Simulation summary

With r2SCAN+U, we obtain for tetragonal ZrMoO₄ in I4₁/amd, tetragonal an asymptotic Curie temperature of 50 K.

Calculations on triclinic C₁₅H₁₄BrMnN₂O₃S in P-1, triclinic with HSE06 yield a calculated minimum direct band gap of 3.66 eV and a calculated band gap including spin-orbit coupling of 3.64 eV.

With r2SCAN+U shifted to the HSE06 gap, we obtain for rhombohedral Na₄Sc₃CrO₈ in R-3m, rhombohedral a long-wavelength limit of the optical refractive index n_∞ of 1.85, an ε_∞ of 3.44, a refractive index at a wavelength of 589 nm of 1.88, a Δn (long-wavelength limit) of 0.112, a Δn(589 nm) of 0.121 and an Abbe value of 40.

With r²SCAN, we obtain for tetragonal LaGaGe in I4₁md, tetragonal a mean atomic volume of 23.4 Å3/atom.